Simulation summary

According to r²SCAN+rVV10, the Li (110)/B-terminated MoB₂ (0001) (rhombohedral MoB₂ type) interface has an ideal work of separation of 3.60 J/m2, an effective work of adhesion min(W_sep, 2γ_metal) of 1.10 J/m2, a contact angle of 0 ° and an interfacial spacing d of 1.53 Å.
At the r²SCAN+rVV10 with HSE06 band edges level, P-4m2 CdZnTe2(100) [zincblende (110)] on P42/mnm MgF2(110) shows a valence-band edge of CdZnTe₂ above that of MgF₂ of 5.62 eV and a conduction-band edge of CdZnTe₂ above that of MgF₂ of -2.48 eV.
At the r²SCAN+rVV10 level, the TiIr₃ (100)/Sc₅Ge₃ (101̄0) interface shows an ideal work of separation of 5.03 J/m2, a shortest nearest-neighbour distance across the interface of 2.42 Å and an interfacial contact potential of 0.58 eV.
According to r²SCAN with HSE06 band edges, Ni2In3 on AlGaN2(10-10) (remark: this method failed its lab check) has an electron barrier height of 2.16 eV and a hole barrier height of 2.03 eV.
According to DFT-r2SCAN, the AgZn/c-BN (001) interface has an areal energy density of the interface of 4.63 J/m2.
At the r²SCAN+rVV10 level, the Ti₂Se (010)/InN (101̄0) interface shows a shortest nearest-neighbour distance across the interface of 1.93 Å and an interfacial dipole of -0.77 eV.
According to r²SCAN with HSE06 band edges, crystalline NbZrN₂/HfO₂ (remark: a learned potential made the glass; doubtful) has a hole barrier height of 4.46 eV.
According to r²SCAN+rVV10 with HSE06 band edges, ZrGe₂ (001) deposited on AgGaTe₂ (101) (remark: this method failed a lab check: a barrier's change between two metals on one substrate) has an electron barrier height of 0.27 eV and a hole barrier height of 0.79 eV.